Simulation summary

We ran DFT-LDA on monoclinic BeIn2SnAs2P2 (space group C2, #5) (at 1 GPa) and found that its volume is 22.7 Å³/atom.